DFT results

a-InGaZnO4 at a low density of 5.24 g/cm³, O atom (bonded to 1 In and 2 Ga at 1.83 to 2.28 Å), defect-free, melt-quenched sample 7 / LAK on r²SCAN geometries (remark: such values missed their lab check; a learned potential made the glass) / quadrupole coupling C_Q of ¹⁷O -4.14 MHz